PBE0-D3(BJ)//ωB97X-D3(BJ) gives the gas-phase protolysis NbCl4I + HI → NbCl3I2 + HCl (remark: the same calculation in ωB97M-V missed its lab check on transition metals' reaction enthalpies) a reaction enthalpy ΔHr (298 K) of 2.7 kJ/mol.
r²SCAN-D4//ωB97X-D3(BJ) predicts that the gas-phase abstraction Ir(EtCp)(CO)2 + O → Ir(cyclo[C(CHCH3)CHCHCHCH])(CO)2 + OH (remark: the same calculation in ωB97M-V missed its lab check on transition metals' reaction enthalpies) has a reaction enthalpy ΔHr (298 K) of -90.0 kJ/mol.
PW6B95-D3(BJ)//ωB97X-D3(BJ) gives the gas-phase reaction Mo(CO)5 + HOSiH2OSiH2OH → MoH(OSiH2OSiH2OH)(CO)5 (second reactant: a molecular model of a pair of neighbouring silanols; surface modeled: silica) (remark: not checked against measurements; the path may end in a higher isomer of the product) a reaction enthalpy ΔHr (298 K) of -6.9 kJ/mol.
r²SCAN-D4//ωB97X-D3(BJ) gives the gas-phase ligand exchange RhF6 + SiCl4 → RhClF5 + SiCl3F (remark: not checked against measurements) a reaction enthalpy ΔHr (298 K) of -82.8 kJ/mol.
PBE0-D3(BJ)//ωB97X-D3(BJ) gives the oxidative addition (OA) reaction between gaseous Ru(dmbd)(CO)2 and H2S that produces gaseous RuH(dmbd)(SH)(CO)2 (dmbd: 2,3-dimethylbutadiene) (remark: the same calculation in ωB97M-V missed its lab check on transition metals' reaction enthalpies; a species has a lower, rearranged form; the path may end in a higher isomer of the product) a reaction enthalpy ΔHr (298 K) of -75.5 kJ/mol.
PW6B95-D3(BJ)//ωB97X-D3(BJ) predicts that the protonolysis reaction Sn(CH3)4 + CH3C(O)OH → Sn(CH3C(O)O)(CH3)3 + CH4 in the gas phase has a reaction enthalpy ΔHr (298 K) of -95.3 kJ/mol.
ωB97M-V//ωB97X-D3(BJ) predicts that the abstraction SiH2I2(g) + Br(g) → SiHI2(g) + HBr(g) has a reaction enthalpy ΔHr (298 K) of 8.6 kJ/mol, a reaction Gibbs energy ΔrG at 100 °C and 1 bar of -3.7 kJ/mol, a reaction Gibbs energy ΔrG at 200 °C and 1 bar of -7.0 kJ/mol, a reaction Gibbs energy ΔrG at 300 °C and 1 bar of -10.2 kJ/mol and a reaction Gibbs energy ΔrG at 400 °C and 1 bar of -13.5 kJ/mol.
r²SCAN-D4//ωB97X-D3(BJ) predicts that the gas-phase reaction Ru(C2H5)Cp(CO)2 + Si(O)(OSiH3)2 → Ru(OSi(OSiH3)2(CH2CH3))Cp(CO)2 (second reactant: a molecular model of a silanone, which is an Si=O; surface modeled: silica) (remark: not checked against measurements) has a reaction enthalpy ΔHr (298 K) of -205.9 kJ/mol.